DFT results

According to DFT (r2SCAN), PdPtAuIn (Pmmm) has an elastic modulus c$_{44}$ of 65.4 GPa, an elastic modulus c$_{55}$ of 80.0 GPa and an elastic modulus c$_{66}$ of 76.7 GPa.

At the r²SCAN+U+rVV10 level, CrF$_{4}$ (P2$_{1}$/c) shows an elastic modulus c$_{11}$ of 45.8 GPa, an elastic modulus c$_{12}$ of 14.7 GPa, an elastic modulus c$_{13}$ of 23.8 GPa, an elastic modulus c$_{22}$ of 77.4 GPa, an elastic modulus c$_{23}$ of 41.9 GPa and an elastic modulus c$_{33}$ of 84.4 GPa.

At the DFT (r2SCAN) level, ZrNbMo (Imma) shows an elastic modulus c$_{44}$ of 61.2 GPa, an elastic modulus c$_{55}$ of 49.8 GPa and an elastic modulus c$_{66}$ of 48.8 GPa.

According to DFT (r2SCAN), SiS$_{2}$ (Pna2$_{1}$) has an elastic modulus c$_{11}$ of 71.5 GPa, an elastic modulus c$_{12}$ of 23.2 GPa, an elastic modulus c$_{13}$ of 4.3 GPa, an elastic modulus c$_{22}$ of 35.1 GPa, an elastic modulus c$_{23}$ of 12.8 GPa and an elastic modulus c$_{33}$ of 88.1 GPa.

According to DFT (r2SCAN), V$_{3}$GaC (Cmcm) has an elastic modulus c$_{44}$ of 65.1 GPa, an elastic modulus c$_{55}$ of 113 GPa and an elastic modulus c$_{66}$ of 157 GPa.

At the DFT (r2SCAN) level, Ga4Al2Bi (C2/m) shows an elastic modulus c$_{11}$ of 82.7 GPa, an elastic modulus c$_{12}$ of 43.7 GPa, an elastic modulus c$_{13}$ of 59.5 GPa, an elastic modulus c$_{22}$ of 83.2 GPa, an elastic modulus c$_{23}$ of 44.2 GPa and an elastic modulus c$_{33}$ of 83.7 GPa.

According to DFT (r2SCAN), Mg$_{6}$RhIn$_{2}$ (P-62m) has an elastic modulus c$_{11}$ of 102 GPa, an elastic modulus c$_{12}$ of 30.6 GPa, an elastic modulus c$_{13}$ of 30.9 GPa, an elastic modulus c$_{33}$ of 88.2 GPa and an elastic modulus c$_{44}$ of 25.9 GPa.

According to r²SCAN+U, NiAl2O4 (Imma) has an elastic modulus c$_{11}$ of 385 GPa, an elastic modulus c$_{12}$ of 106 GPa, an elastic modulus c$_{13}$ of 174 GPa, an elastic modulus c$_{22}$ of 412 GPa, an elastic modulus c$_{23}$ of 159 GPa and an elastic modulus c$_{33}$ of 361 GPa.

At the DFT (r2SCAN) level, Ba$_{2}$CoAuN (P4/mmm) shows an elastic modulus c$_{11}$ of 104 GPa, an elastic modulus c$_{12}$ of 32.8 GPa, an elastic modulus c$_{13}$ of 20.9 GPa, an elastic modulus c$_{33}$ of 204 GPa, an elastic modulus c$_{44}$ of 18.7 GPa and an elastic modulus c$_{66}$ of 18.4 GPa.

At the DFT (r2SCAN) level, HfFeRhGa (F-43m) shows an elastic modulus c$_{11}$ of 288 GPa, an elastic modulus c$_{12}$ of 117 GPa and an elastic modulus c$_{44}$ of 105 GPa.

According to DFT (r2SCAN), HgSO$_{4}$ (Pmn2$_{1}$) has an elastic modulus c$_{44}$ of 23.1 GPa, an elastic modulus c$_{55}$ of 15.2 GPa and an elastic modulus c$_{66}$ of 15.3 GPa.

At the r²SCAN+rVV10 level, C$_{9}$H$_{24}$Cl$_{2}$N$_{2}$O (P-1) shows an elastic modulus c$_{45}$ of -0.5 GPa, an elastic modulus c$_{46}$ of 0.0 GPa and an elastic modulus c$_{56}$ of -0.6 GPa.

According to r²SCAN+rVV10, C$_{12}$H$_{8}$CdN$_{8}$S$_{2}$ (P-1) has an elastic modulus c$_{11}$ of 32.9 GPa, an elastic modulus c$_{12}$ of 18.6 GPa, an elastic modulus c$_{13}$ of 12.2 GPa, an elastic modulus c$_{22}$ of 29.1 GPa, an elastic modulus c$_{23}$ of 16.6 GPa and an elastic modulus c$_{33}$ of 29.4 GPa.

According to r²SCAN+rVV10, ScOI (C2/m) has an elastic modulus c$_{11}$ of 35.3 GPa, an elastic modulus c$_{12}$ of 8.1 GPa, an elastic modulus c$_{13}$ of 12.9 GPa, an elastic modulus c$_{22}$ of 136 GPa, an elastic modulus c$_{23}$ of 36.7 GPa and an elastic modulus c$_{33}$ of 119 GPa.

According to DFT (r2SCAN), LuNiAl$_{2}$ (Cmcm) has an elastic modulus c$_{44}$ of 79.4 GPa, an elastic modulus c$_{55}$ of 116 GPa and an elastic modulus c$_{66}$ of 66.8 GPa.

According to r²SCAN+rVV10, La4PtTe2S (P2/m) has an elastic modulus c$_{11}$ of 95.5 GPa, an elastic modulus c$_{12}$ of 42.5 GPa, an elastic modulus c$_{13}$ of 45.9 GPa, an elastic modulus c$_{22}$ of 109 GPa, an elastic modulus c$_{23}$ of 52.9 GPa and an elastic modulus c$_{33}$ of 97.2 GPa.